clean (0001) surface of β-Si3N4, B atom (in B2H5; bonded to 3 H and B, and to N of the surface; B-B 1.85 Å, B-surface N 1.59 Å) of reacted B2H6 (split into B2H5 (on N and Si) and H (on Si)), θ = 0.67 nm⁻² / PBEsol ΔSCF on r2SCAN+rVV10 geometries (remark: not checked against measurements; the surface is metastable, as it has a lower form; other products may be lower) / B 1s XPS chemical shift referenced to the B atom bonded to B and 4 H in the free B2H6 molecule -1.24 eV
the reaction Ir(C2H4)2(acac)(g) + 9/4 CH3OH(g) → Ir(s) + 2 CH2CO(g) + 9/4 CO(g) + 5 CH4(g), acac: acetylacetonate / CCSD(T) with measured sublimation enthalpies / reaction enthalpy at 298 K -0.13 eV
gaseous TeCl(NEt2), name: chloro(diethylamido)tellurium / ωB97M-V//ωB97X-D3(BJ) / anion relaxation energy (E_relaxed − E_neutral geometry) -1.21 eV
Ge–N bond cleavage in GeF3-NH2 (a cluster model of an oxidized germanium nitride surface) by H3PO4 in aqueous solution, 3 additional explicit water molecules, 1 M etchant, associative mechanism / ωB97M-V/SMD//B3LYP-D4 (remark: this method missed its lab check) / Gibbs energy change ΔG for forming the prereaction complex from the separated reactants at 25 °C 29.0 kJ mol⁻¹ / Gibbs free energy of the first intermediate (adduct) relative to the separated reactants at 25 °C -48.1 kJ mol⁻¹ / ΔG of TS2 vs. separated reactants (Ge–O formation, 25 °C) -33.3 kJ mol⁻¹ / G_rel of intermediate 2 (adduct, 25 °C, reference: reactants at infinite separation) -93.5 kJ mol⁻¹ / G_rel of TS3 (breaking Ge···N bond, 3 H transfers, zero at separated reactants, 25 °C) -2.8 kJ mol⁻¹ / Gibbs energy ΔG of the post-reactive complex relative to the reactants at infinite separation (25 °C) -79.9 kJ mol⁻¹